DFT results

We ran r2SCAN+rVV10 on KAlTe2 in C2/c and found that its computed band gap is 2.48 eV.
We ran r2SCAN on Cu3ZnN in Pm-3m and found that its modulus of elasticity in shear is 38 GPa and its Young modulus is 105 GPa.